First-principles data

At the r²SCAN level, Sr2Sc2O5 (P4/mmm) shows an elastic constant C11 of 181 GPa, an elastic constant C12 of 171 GPa, an elastic constant C13 of 66.0 GPa, an elastic constant C33 of 169 GPa, an elastic constant C44 of 47.3 GPa and an elastic constant C66 of 107 GPa.
According to r²SCAN+U, CrIrO4 (Cmmm) has a formation energy per atom of -1.6 eV atom⁻¹.
According to r²SCAN, AuGaSb (P-1) has an unscreened free-electron (Drude) plasma energy of 5.82 eV, a minimum unscreened plasma energy over polarizations of 3.93 eV, a lowest bulk plasmon energy of 13.10 eV, a localised surface plasmon Q factor (−ε1/ε2) for 633 nm light of 0.66, a percentage of solar radiation absorbed by an opaque slab of 26 % and a visible transmittance T_vis at a film thickness of 10 nm of 15 %.
At the r²SCAN+U level, MgNi2O4 (I4_1/amd) shows a bulk modulus of 168 GPa.
At the r²SCAN level, Zr2IrGa8 (P4/mmm) shows an EFG Vzz (Zr) of -1.98 ×10²¹ V/m², an asymmetry parameter η of the Zr EFG tensor of 0.00, a Zr NQCC (absolute value) of 8.43 MHz and a highest ν_NQR(Zr) of 2.53 MHz.
At the r²SCAN+rVV10 level, Ag2ZrCl6 (R-3) shows a valence-band separation Ev1 − Ev2 of 0.00 eV.
According to r²SCAN, Ti3Al2 (R-3m) has a mean atoms-in-molecules (AIM) charge on Ti of 0.70 e and a mean atoms-in-molecules (AIM) charge on Al of -1.05 e.
According to r²SCAN, La3In4 (Cmcm) has a reflectivity at 450 nm of 48 %, a reflectivity at 550 nm of 53 %, a reflectivity at 633 nm of 55 % and a reflectivity at 650 nm of 55 %.
At the r²SCAN+rVV10 level, C12H16ClN (P2_1) shows a conduction-band effective mass of 11.00 m₀.
According to r²SCAN, Zr3Zn4In2 (C2/m) has a wavelength at the reflectance minimum of 440 nm and a R at the reflectance dip of 41 %.
According to r²SCAN+rVV10, SrAl2Te4 (I422) has a mean atomic volume of 33 Å^3/atom.
At the r²SCAN level, LaTh3N4 (Cmmm) shows a PDOS(EF) of lanthanum 5d orbitals per eV per atom of La of 0.66, a PDOS(EF) of lanthanum 4f orbitals per eV per atom of La of 0.088, a PDOS(EF) of thorium 6d orbitals per eV per atom of Th of 0.40, a PDOS(EF) of thorium 5f orbitals per eV per atom of Th of 0.26 and a PDOS(EF) of nitrogen 2p orbitals per eV per atom of N of 0.052.
At the r²SCAN+rVV10 level, Ag2TeCl6 (R-3) shows a first-neighbor distance r(Te–Cl) of 2.56 Å and a first-neighbor distance r(Ag–Cl) of 2.65 Å.
According to r²SCAN+rVV10, BaSr3Ir (Cmcm) has a mean atomic volume of 46 Å^3/atom.
At the r²SCAN level, Ba2AgCuSe2F2 (P-4m2) shows a mean atomic volume of 22 Å^3/atom.
At the r²SCAN+rVV10 level, MnCrS4 (P2/m) shows an interband part of Im ε(ω) at a photon energy of 3 eV of 11 and an interband part of Im ε(ω) at a photon energy of 5 eV of 7.0.